{"formula": "gaseous GeEtCl3⁻", "case": "doublet, anion of: trichloro(ethyl)germane", "xc": "ωB97X-D3(BJ)", "largest ∠Cl–Ge–Cl [°]": 150}
{"formula": "gaseous GeCl3Br⁻", "case": "doublet, anion of: bromotrichlorogermane", "xc": "ωB97X-D3(BJ)", "largest ∠Cl–Ge–Cl [°]": 101}